compound; space group; case; theory; remark; result
NTa₂; P3̄1m; interstitial H diffusion, over-barrier hopping only, along the fastest axis, (001) in-plane; PBEsol + harmonic transition-state theory on rescaled r2SCAN geometries and vibrations; "not checked against measurements; reaching this path from the most stable site may cost more"; "log10 of the diffusion coefficient in m²/s at 100 °C -14.6; log10 of the diffusion coefficient in m²/s at 400 °C -11.0; log10 of the diffusion coefficient in m²/s at 800 °C -9.4; diffusion activation energy Q (from the slope of the Arrhenius plot at 400 °C) 0.59 eV; common logarithm of the diffusion frequency factor D₀ in m²/s at 400 °C -6.6"
amorphous phase of In-Ga-Zn-O with 4:1:1 cation stoichiometry; -; "In atom (with a share of the trapped electrons; neighbours O at 2.10, 2.11, 2.11, 2.15 and 2.53 Å; nearest metal In at 2.88 Å; 6.21 Å from the defect) at interstitial H (charge -1; as a hydroxyl; nearest metals Zn at 2.2 Å, In at 2.4 Å, In at 2.6 Å, Ga at 2.7 Å and Zn at 3.2 Å)"; DFT (r2SCAN); "not checked against measurements; a learned potential made the glass; the structure isn't a minimum in HSE06; metals trap two of the electrons, and in HSE06 such forms are almost never as stable as charge +1; includes a lasting rearrangement of the glass; without the cell's charged background, about 0.2 eV higher per unit of positive charge; with the core hole its sign may differ"; "In 1s binding energy shift without final-state effects, relative to the In average in the defect-free film 0.12 eV; In 1s binding energy shift in the initial-state approximation, relative to the same atom without the defect 0.40 eV"
amorphous InGaZnO4; -; "Ga atom (neighbours O at 1.90, 1.91, 1.91 and 2.01 Å; H at 1.73 Å; nearest metal Zn at 3.05 Å; 1.73 Å from the defect) at an O vacancy holding one H (charge +1; as H on metal; the missing O was bonded to 3 In and 1 Ga; nearest metals Ga at 1.9 Å, In at 2.2 Å, In at 2.4 Å, In at 2.6 Å and Ga at 3.6 Å)"; HSE06 on r2SCAN geometries; "such values missed their lab check; a learned potential made the glass"; "⁷¹Ga quadrupolar coupling constant C_Q 20.5 MHz; η (EFG) 0.21"
bare (0001) surface of α-Al₂O₃; -; "surface Al atom (bonded to 3 O, and to F of the adsorbate; 0.7 Å above the adsorbate-free surface's top heavy atom) beside reacted NF3 (split into NO (with O from the slab, with no bond to the surface) and 3 × F (on Al)), adsorbate coverage of 0.73 per nm²"; HSE06 ΔSCF on r2SCAN+rVV10 geometries; "its lab check passed, but had no case like this; its calibration, in a metal, may not carry over; other products may be lower"; EB(Al 2p3/2) (adsorbate-free surface E_vac = 0, calibrated to one experimental line) 78.93 eV